Simulation summary

Formula; Space group; System; Method; Result
NiAs-type molybdenum mononitride; P63/mmc, no. 194; -; GGA-PBE; "density of states within about 0.2 eV of the Fermi level 0.466 states/eV per atom; mean Fermi velocity 6.964 10⁵ m/s"
BaPbHf2O6; P4/mmm; -3% biaxial strain in the (001) plane, other dimensions held; SevenNet-l3i5 (machine-learned potential); "energy relative to the unstrained cell 36.19 meV/atom; mean in-plane stress, positive in tension -14.41 GPa"